DFT results

Compound, Space group, Theory, Remark, Result
monoclinic Nb3W3Co6Cu, Cm, AM05, "doubtful: the run may have ended in a false, metastable or unconverged electronic or spin state", maximum local spin moment 0.010 Bohr magnetons
cubic TaGe, Fm-3m, optB86b-vdW, -, cell volume per atom 18.1 A^3/atom